Calculated properties

crystal, symmetry, functional, absorption of a small sphere in water (400 to 700 nm) [μm²/μm³], absorption of a small sphere in water (700 to 1350 nm) [μm²/μm³]
Sr₂AgIn₃Sn₄, P-4m2, r2SCAN, 12, 5.0
Zr₂Ta₃Ir, P6₃/mmc, r2SCAN, 14, 3.4
LaMgCuSi2, I-4m2, r2SCAN, 12, 5.8
HfRhPt, P6₃/mmc, r2SCAN, 9.6, 5.7
Ca₃AuSn₂, P4/mmm, r2SCAN, 31, 3.3
YMgAu2Ga2, P-3m1, r2SCAN, 21, 5.5
SrAgIn₂, R-3m, r2SCAN, 19, 7.6
BaNi₂Ga, P6₃/mmc, r2SCAN, 22, 7.2
La₆BiSe₅, C2/m, r2SCAN+rVV10, 18, 25
YPt2Zn9, I41/amd, r2SCAN, 15, 4.2
YHfPt, Pnma, r2SCAN, 17, 6.3
NiZn2Al, P63/mmc, r2SCAN, 12, 7.6
Zr₁₂Co₆In, Im-3, r2SCAN, 12, 4.3
MgMn4S8, F-43m, r2SCAN, 17, 9.2
La3Ni2In3, C2/m, r2SCAN, 17, 5.4
ZnGa5Sn, P4/mmm, r2SCAN, 4.1, 0.95
La2PdSi3, Fmmm, r2SCAN, 13, 5.5
WRu₂Ir, Amm2, r2SCAN, 5.9, 3.3
BaGa₂Sn₃, P6/mmm, r2SCAN, 12, 2.4
Y₈GeTe₃S₃, R-3m, r2SCAN+rVV10, 23, 11
Au₅In₂Ge, P1, r2SCAN, 12, 2.2
Ca2Ga5Sn, Cmcm, r2SCAN, 11, 4.2
Y₆ScSe₈, Fm-3m, r2SCAN+rVV10, 18, 30
rock-salt HgPo, -, r2SCAN+rVV10, 8.6, 6.1
VMoB₄, Immm, r2SCAN, 18, 2.6
Cu₅AuGe, Cmmm, r2SCAN, 23, 3.4
La2Ir3GaGe4, P-4m2, r2SCAN, 19, 5.7
Ag₃Au₂Sn, Fddd, r2SCAN, 20, 2.6
TiTa₂B₂, P4/mbm, r2SCAN, 13, 6.6
CaNiAgGe₂, I-4m2, r2SCAN, 19, 9.8
SrTa₂Nb₂O₆, P4/mmm, r2SCAN, 16, 6.9
Hf₄InN, P2/m, r2SCAN, 15, 5.1